Simulation summary

BaHg4F12 in Im-3m was studied in r²SCAN, where its interband ε2 (3 eV) equals 0.09 and its interband ε2 (5 eV) equals 2.0.
Sc2Hf2C3 in C2/m was studied in r²SCAN, where its quadrupole coupling size (Hf) equals 2335 MHz and its highest NQR line (Hf) equals 500 MHz.
Within r²SCAN, ZrTi2Ni4P4 in Pm is found to have an absorption of a small sphere in water (400 to 700 nm) of 13 μm²/μm³ and an absorption of a small sphere in water (700 to 1350 nm) of 4.2 μm²/μm³.
Within r²SCAN, NaIr4S8 in Cm is found to have a theoretical band gap of 0.00 eV.
Rb3Cu2CoF9 in Cm was studied in HSE, where its sizes of the largest moments within atomic spheres (Co) equals 2.62 μB and its sizes of the largest moments within atomic spheres (Cu) equals 0.82 μB.
K2CoBr4 in P21/m was studied in HSE, where its theoretical band gap equals 4.24 eV.
Na2CaEuF8 in I-4m2 was studied in r²SCAN, where its nearest neighbours (Eu–F) equals 2.26 Å, its nearest neighbours (Ca–F) equals 2.34 Å and its nearest neighbours (Na–F) equals 2.39 Å.
Within r²SCAN, Sr2CaZn3Sn4 in P-4m2 is found to have a colour CIELAB (L*) of 77, a colour CIELAB (a*) of 3, a colour CIELAB (b*) of -4 and a colour CIELAB (C*) of 5.